First-principles data

Crystal & Symmetry & Case & Theory & Result \\
\hline
Sc3InGa2N6 & Cm & Si substituting for In, 1 in 4 & DFT-PBEsol & substitution energy -1.1 eV \\
RuSiTi & - & (001) film, ~7 Å thick, indexed on the ordered crystal's axes & DFT-PBE & computed band gap 0.0 eV \\